First-principles data

Q: What does r²SCAN+rVV10 give for the etch step (*O)3SiF + CH3F(g) → (*O)2SiF2 + *OCH3 (CH3F breaking the Si-O back bond) on amorphous SiO2 with 4.1 OH per nm² (at the Si that starts bonded to F at 1.58, O at 1.60, O at 1.61 and O at 1.63 Å, whose 1.63 Å bond breaks, 1.45 nm² cell) (remark: one patch of a glass that a learned potential made; one site of one small amorphous model; the reference surface relaxed to a lower form; the surface is metastable, as it has a lower form)?
A: The dipole change Δμ per cell along the outward surface normal (adsorbed-product state minus starting surface) is -0.07 e Å.

Task: estimate the r²SCAN+rVV10 result for the etch step F2(g) → F (on a further Si and a further Si) + F (on the site's neighbour Si), with the surface's Si-Si parted (the first reaction of F2 near the Si-Si back bond of (*Si)2(*SiF)SiF; biaxially strained by +2%) on F-Si(100) surface (2×1, 1 F on each dimer atom) (cell area 1.23 nm²).
Answer: dipole change Δμ per cell along the outward surface normal (adsorbed-product state minus starting surface) -0.02 e Å

Q: What does r²SCAN+rVV10 give for the etch step (*Si)2SiF2 + HF(g) + H2O(g) → (*Si)SiF3 + *SiH + H2O(g) (HF breaking the Si-Si back bond, with H2O as the proton's relay; once the site has reacted with 1 HF) on (100)-oriented Si0.5Ge0.5 with a 2×1 surface whose dimer atoms each carry one H (target Si starting with two Si–F bonds (1.60, 1.61 Å) and two Si–Si bonds (2.34, 2.35 Å), 2.35 Å bond severed, in-plane cell area 1.22 nm²) (remark: one random arrangement of the alloy)?
A: The outward dipole moment of the cell at the TS relative to the unreacted surface is 0.28 e Å, the Hirshfeld charge on the reacting F atom at the transition state is -0.19 e, the Hirshfeld charge on the reacting O atom at the transition state is -0.07 e and the Δμ per cell along the outward normal (final minus initial surface, any gaseous product removed) is -0.07 e Å.

Task: estimate the r²SCAN+rVV10 result for the etch step (*Ge)2(*GeBr)GeBr + HBr(g) → (*Ge)2GeBr2 + *GeHBr (HBr breaking the Ge-Ge dimer bond) on Br-Ge(100) surface (2×1, 1 Br on each dimer atom) (cell area 1.28 nm²).
Answer: outward dipole moment of the cell at the TS relative to the unreacted surface 0.03 e Å, Hirshfeld charge on the reacting Br atom at the transition state -0.01 e, Hirshfeld charge on the reacting H atom at the transition state -0.01 e and dipole change Δμ per cell along the outward surface normal (adsorbed-product state minus starting surface) 0.00 e Å